Simulation summary

- wurtzite AlN with Zn on 12.5% of the cation sites and Mo on 4.17% of the cation sites, stress-free, one quasi-random Al40Zn6Mo2N48 cell, single domain: DFT-LDA (remark: not checked against measurements; the gap is narrow, which makes responses unsure) second-order elastic constant C11 355 GPa, second-order elastic constant C12 142 GPa, second-order elastic constant C13 115 GPa, second-order elastic constant C33 312 GPa, second-order elastic constant C44 98 GPa
- Ba-substituted polar orthorhombic Hf0.25Zr0.75O2 with Ba on 6.25% of cation sites and 3.12% of the O sites vacant to compensate it, unstressed, one Zr23Hf7Ba2O62 special quasi-random structure, single-domain, long axis labelled 1, positive 3 along the polarization relative to the fluorite parent phase: r2SCAN meta-GGA (remark: not checked against measurements) second-order elastic constant C11 321 GPa, second-order elastic constant C22 315 GPa, second-order elastic constant C33 331 GPa, second-order elastic constant C23 103 GPa, second-order elastic constant C13 92 GPa, second-order elastic constant C12 113 GPa
- wurtzite Al0.83Sc0.17N with Lu on 2.08% of the cation sites, stress-free, one quasi-random Al39Sc8LuN48 cell, single domain: DFT-LDA (remark: not checked against measurements) second-order elastic constant C11 337 GPa, second-order elastic constant C12 150 GPa, second-order elastic constant C13 132 GPa, second-order elastic constant C33 264 GPa, second-order elastic constant C44 101 GPa
- polar orthorhombic (Pca21) ZrO2 with Y on 6.25% of the cation sites and Nb on 6.25% of the cation sites, (001) film at 0% biaxial strain, one quasi-random Zr28Y2Nb2O64 cell, single domain, axis 1 the long one and 3 along the polarization as counted from fluorite: GGA-PBEsol (remark: not checked against measurements) second-order elastic constant C11 349 GPa, second-order elastic constant C22 367 GPa, second-order elastic constant C33 355 GPa, second-order elastic constant C23 123 GPa, second-order elastic constant C13 108 GPa, second-order elastic constant C12 139 GPa
- polar orthorhombic (Pca21) Hf0.5Zr0.5O2 with Sn on 6.25% of the cation sites and uncompensated vacancies on 1.56% of the O sites, stress-free, one quasi-random Hf15Zr15Sn2O63 cell, single domain, axis 1 the long one and 3 along the polarization as counted from fluorite: HSE06 hybrid DFT (remark: not checked against measurements) second-order elastic constant C11 309 GPa, second-order elastic constant C22 383 GPa, second-order elastic constant C33 378 GPa, second-order elastic constant C23 119 GPa, second-order elastic constant C13 79 GPa, second-order elastic constant C12 114 GPa
- wurtzite-type AlN with zinc substituted on 8.33% and titanium on 8.33% of the cation sites, (0001)-oriented film at +3% biaxial strain, single Al40Zn4Ti4N48 special quasirandom structure, monodomain: r2SCAN meta-GGA (remark: not checked against measurements) second-order elastic constant C11 324 GPa, second-order elastic constant C12 104 GPa, second-order elastic constant C13 109 GPa, second-order elastic constant C33 246 GPa, second-order elastic constant C44 121 GPa
- wurtzite-type Al0.75Sc0.25N with magnesium substituted on 8.33% and silicon on 8.33% of the cation sites, 0 GPa, Al28Sc12Si4Mg4N48 quasirandom supercell, single configuration, one polar domain: GGA-PBEsol (remark: not checked against measurements) second-order elastic constant C11 299 GPa, second-order elastic constant C12 142 GPa, second-order elastic constant C13 124 GPa, second-order elastic constant C33 214 GPa, second-order elastic constant C44 96 GPa
- wurtzite-structure GaN with 33.3% of its cation sites occupied by Yb, 0 GPa, Ga32Yb16N48 quasirandom supercell, single configuration, one polar domain: DFT-LDA (remark: not checked against measurements) second-order elastic constant C11 257 GPa, second-order elastic constant C12 138 GPa, second-order elastic constant C13 126 GPa, second-order elastic constant C33 220 GPa, second-order elastic constant C44 67 GPa